At the DFT (PBEsol) level, Co<sub>3</sub>Fe in Pm-3m, No. 221 shows a density of 9.141 g/cc, a mean nearest-neighbour distance of 2.463 angstrom, a cell parameter a of 3.483 angstrom and a mean distance between the cobalt site and the 12 closest atoms of 2.463 angstrom.